Computed values

Q: What does rev-vdW-DF2 give for the band of the O-H stretch of OH bonded to Si (one mode per cell) at the reacting site after the step O-H* + O-Hf(NEtMe)3* → (O)2Hf(NEtMe)2* + HNEtMe (earlier: Hf(NEtMe)4 binds at O-H and loses NEtMe as HNEtMe) on amorphous SiO2 with 4.1 OH per nm² (1.5 nm² cell) (remark: one small patch, and a learned potential made the glass; the product may have lower forms)?
A: The mean bond length ⟨r⟩ of the stretching bonds is 0.976 Å.